{"compound": "Ag2In", "space_group": "R3m", "method": "DFT (LDA)", "density of electronic states g(E) within roughly 0.2 eV on either side of the Fermi level [states/eV per atom]": 0.298, "average band velocity magnitude at EF [10⁵ m/s]": 10.64}
{"compound": "gamma-ZrH", "space_group": "P42/mmc", "system": "(101) facet, thickness t = 8.2 Å", "method": "DFT-PBE", "E_surf [J m-2]": 1.53}
{"compound": "AlCu", "space_group": "Pmmn", "system": "(001) surface, 20.7 Å film", "method": "PBE+D3(BJ)", "density of electronic states g(E) within roughly 0.2 eV on either side of the Fermi level [states/eV per atom]": 0.322}
{"compound": "HfTaS3Se", "space_group": "P3m1", "system": "Y substituting for Hf, 1 in 4", "method": "PBE+D3(BJ)", "lattice parameter a [angstrom]": 3.536, "lattice constant c [angstrom]": 11.52, "average nearest-neighbor distance at the 6-coordinate dopant site [angstrom]": 2.628, "per-atom volume change ΔV/V0 [%]": 0.748}
{"compound": "beta-WP2", "system": "(010) facet, thickness t = 22.4 Å", "method": "DFT-PBE", "work function [eV]": 4.93}
{"compound": "cristobalite-type BPO4", "space_group": "I-4", "system": "Sn_{P} defect, 1 out of 5", "method": "optB88-vdW", "remark": "doubtful: it includes the strain energy of another functional's geometry", "energy of substitution [eV]": 5.65}
{"compound": "rhombohedral ScIn3O6", "space_group": "R3", "system": "Zn_{In} defect (site 3 of 3), 1 out of 12", "method": "DFT (LDA)", "energy of substitution [eV]": 2.64}
{"compound": "monoclinic InS", "space_group": "C2/m", "system": "2D slab, 1L", "method": "PBE+D3(BJ)", "mean distance to the closest neighbouring atom [angstrom]": 2.536, "height difference Δz between the highest and lowest atoms [angstrom]": 3.154, "lattice parameter a [angstrom]": 3.896, "lattice constant b [angstrom]": 10.96}